| formula | space group | system | theory | result |
|---|---|---|---|---|
| Al5Mg2 | No. 139 | uniaxial strain ∥ [110]: -2.4% | DFT-PBEsol | lattice constant a 2.902 Å; lattice constant c 29.11 Å; density 2.488 g/cm³; mean distance to the nearest neighbour 2.846 Å; shortest distance from Mg to its first shell of neighbours 2.902 Å; longest distance from Mg to its first shell of neighbours 3.028 Å |
| FeCaCO4 | No. 66 | - | PBE+U | lattice constant a 8.907 Å; lattice constant b 14.51 Å; lattice constant c 6.583 Å |